DFT results

r2SCAN+rVV10 predicts that C4H6N6O in Cc has an EFG tensor eigenvalue Vzz for O of -12.7 ×10²¹ V/m², an asymmetry parameter η of the O EFG tensor of 0.87, a magnitude of e²qQ/h at the O site of 7.87 MHz and a highest O NQR frequency of 2.13 MHz. r2SCAN+rVV10 gives C26H30Co2N16O6 in P-1 a C11 of 31.9 GPa, a C12 of 14.5 GPa, a C13 of 10.6 GPa, a C22 of 43.8 GPa, a C23 of 18.2 GPa and a C33 of 22.1 GPa. r2SCAN+rVV10 predicts that LiTlMgBr4 in P21/m has an average Bader volume of Li of 3.9 Å3, an average Bader volume of Tl of 32.2 Å3, an average Bader volume of Mg of 6.5 Å3 and an average Bader volume of Br of 40.7 Å3. r²SCAN predicts that YScRuPd in F-43m has a reflectance (λ = 450 nm) of 42 %, a reflectance (λ = 550 nm) of 44 %, a reflectance (λ = 633 nm) of 59 % and a reflectance (λ = 650 nm) of 61 %.